When HgCd$_6$S$_3$Se$_4$ (space group R3m) is calculated with PET-OMAD-S (machine-learned potential), the E$_{form}$ is -0.43 eV per atom.
When Rb$_2$Sn$_2$SbBi (space group P3m1) is calculated with HSE06, the E$_{form}$ is -0.33 eV per atom.